Calculations on SrMg5P4 (P-3m1) with optB88-vdW yield a ΔH_f of -0.9 eV/atom. With mBEEF, we obtain for the Ta-Ti compound Ta₃Ti₂ (I4/mmm) a ΔH_f of 0.1 eV/atom. Calculations on the Nb-Ga-Pd compound Nb₂Ga₃Pd₃ (C222) with MACE-MPA-0 (machine-learned potential) (remark: doubtful: it relaxed to a cell whose proportions differ from the given one's by over 8%) yield a ΔH_f of -0.3 eV/atom. Calculations on the Ba-Bi compound Ba₃Bi₂ (P3̄m1) with DFT-HSE06 yield a ΔH_f of -1.1 eV/atom. With GAM, we obtain for AgRb₃Cs₂O₂Te (Pmm2) a ΔH_f of -0.8 eV/atom. With r2SCAN+rVV10, we obtain for LuBr₂Cl (P1) a ΔH_f of -2.4 eV/atom. With r2SCAN+SOC, we obtain for Rb₂AgF₃ (rubidium silver fluoride) (Immm) a ΔH_f of -2.3 eV/atom. Calculations on Cs₂MgPbTe₄ (cesium magnesium lead telluride) (I4̄2m) with r2SCAN+rVV10 yield a ΔH_f of -0.9 eV/atom.